First-principles data

tetragonal Ti4NbNi (P4/mmm, tetragonal) was studied in r²SCAN (remark: metallic, and in good metals electrons carry most of the heat), where its B/G equals 3.77, its vl equals 5.62 km s⁻¹, its transverse elastic wave velocity vt equals 2.49 km s⁻¹, its Debye sound velocity vD equals 2.81 km s⁻¹, its Debye temperature (ΘD) equals 332 K and its amorphous limit of the lattice thermal conductivity equals 0.93 W/m·K. Within r²SCAN, orthorhombic Y12Ga9Ge11 (Amm2, orthorhombic) is found to have a nearest-neighbour Ge–Ge distance of 2.62 Å, a Ga–Ge nearest-neighbor distance of 2.63 Å, an Y–Ga nearest-neighbor distance of 2.85 Å and an Y–Ge nearest-neighbor distance of 2.92 Å.